First-principles data

Task: estimate the ωB97X-D3(BJ) result for gaseous SiBrI2⁺ (singlet, cation of: bromodiiodosilyl radical).
Answer: E_ZPE 0.107 eV

Task: estimate the ωB97X-D3(BJ) result for gaseous V(OiPr)3⁺ (doublet, cation of: triisopropoxovanadium).
Answer: E_ZPE 8.095 eV

Q: What does ωB97X-D3(BJ) give for gaseous PdCl⁻ (singlet, anion of: palladium monochloride)?
A: The E_ZPE is 0.015 eV and the harmonic wave number ν̃_harm is 239 cm^-1.

Q: What does ωB97X-D3(BJ) give for gaseous Co(CO)(NO)⁻ (doublet, anion of: carbonyl(nitrosyl)cobalt)?
A: The E_ZPE is 0.379 eV, the lowest vibrational frequency in the harmonic approximation is 64 cm^-1 and the harmonic wavenumber of the highest-frequency mode is 1931 cm^-1.

Task: estimate the ωB97X-D3(BJ) result for gaseous TaBr5 (name: tantalum pentabromide).
Answer: E_ZPE 0.121 eV, lowest vibrational frequency in the harmonic approximation 36 cm^-1 and harmonic wavenumber of the highest-frequency mode 295 cm^-1

Task: estimate the ωB97X-D3(BJ) result for gaseous CrF3 (name: chromium trifluoride).
Answer: E_ZPE 0.166 eV

Task: estimate the ωB97X-D3(BJ) result for gaseous SbI2⁻ (triplet, anion of: antimony diiodide) (remark: a ground state's spin is unsure).
Answer: E_ZPE 0.017 eV

Task: estimate the ωB97X-D3(BJ) result for gaseous IrF2Cl2 (name: dichlorodifluoroiridium).
Answer: E_ZPE 0.194 eV, lowest vibrational frequency in the harmonic approximation 50 cm^-1 and harmonic wavenumber of the highest-frequency mode 707 cm^-1

Task: estimate the ωB97X-D3(BJ) result for gaseous ICl⁻ (doublet, anion of: iodine monochloride).
Answer: E_ZPE 0.012 eV and harmonic wave number ν̃_harm 195 cm^-1

Q: What does ωB97X-D3(BJ) give for gaseous Pt(PF3)2⁺ (doublet, cation of: bis(trifluorophosphine)platinum)?
A: The E_ZPE is 0.605 eV.

Task: estimate the ωB97X-D3(BJ) result for gaseous V(O)Me3⁻ (doublet, anion of: trimethyloxovanadium).
Answer: E_ZPE 2.875 eV

Q: What does ωB97X-D3(BJ) give for gaseous Mo(C2Me2)(CO)4⁺ (doublet, cation of: (2-butyne)tetracarbonylmolybdenum)?
A: The E_ZPE is 3.263 eV.

Task: estimate the ωB97X-D3(BJ) result for gaseous Ta(NtBu)(NEt2)⁻ (doublet, anion of: (tert-butylimido)(diethylamido)tantalum).
Answer: E_ZPE 7.176 eV

Task: estimate the ωB97X-D3(BJ) result for gaseous Ti(NHMe)(OMe)3 (name: trimethoxo(methylamido)titanium).
Answer: E_ZPE 4.881 eV

Q: What does ωB97X-D3(BJ) give for gaseous NiCl2(NHMe2)⁻ (doublet, anion of: dichloro(dimethylamine)nickel)?
A: The E_ZPE is 2.637 eV.

Task: estimate the ωB97X-D3(BJ) result for gaseous RhI(CO)3⁻ (doublet, anion of: tricarbonyliodorhodium).
Answer: E_ZPE 0.642 eV, lowest vibrational frequency in the harmonic approximation 30 cm^-1 and harmonic wavenumber of the highest-frequency mode 2098 cm^-1

Q: What does ωB97X-D3(BJ) give for gaseous GaMeI2⁻ (doublet, anion of: diiodo(methyl)gallium)?
A: The E_ZPE is 0.999 eV, the lowest vibrational frequency in the harmonic approximation is 52 cm^-1 and the harmonic wavenumber of the highest-frequency mode is 3134 cm^-1.

Task: estimate the ωB97X-D3(BJ) result for gaseous CoOBr2 (name: dibromooxocobalt).
Answer: E_ZPE 0.119 eV

Task: estimate the ωB97X-D3(BJ) result for gaseous RuI(CO)2⁺ (singlet, cation of: dicarbonyliodoruthenium).
Answer: E_ZPE 0.492 eV, lowest vibrational frequency in the harmonic approximation 71 cm^-1 and harmonic wavenumber of the highest-frequency mode 2263 cm^-1

Q: What does ωB97X-D3(BJ) give for gaseous ZnH(SMe)⁻ (doublet, anion of: hydrido(methanethiolato)zinc)?
A: The E_ZPE is 1.175 eV and the harmonic wavenumber of the highest-frequency mode is 3123 cm^-1.

Q: What does ωB97X-D3(BJ) give for gaseous SiMe2(CF3) (name: dimethyl(trifluoromethyl)silicon)?
A: The E_ZPE is 2.401 eV.

Task: estimate the ωB97X-D3(BJ) result for gaseous Ni(allyl)⁻ (triplet, anion of: (allyl)nickel).
Answer: E_ZPE 1.848 eV

Task: estimate the ωB97X-D3(BJ) result for gaseous SeH(NH2)⁺ (doublet, cation of: amidohydridoselenium).
Answer: E_ZPE 0.920 eV, lowest vibrational frequency in the harmonic approximation 368 cm^-1 and harmonic wavenumber of the highest-frequency mode 3667 cm^-1

Task: estimate the ωB97X-D3(BJ) result for gaseous AlHMe⁺ (singlet, cation of: hydrido(methyl)aluminium).
Answer: E_ZPE 1.142 eV, lowest vibrational frequency in the harmonic approximation 375 cm^-1 and harmonic wavenumber of the highest-frequency mode 3148 cm^-1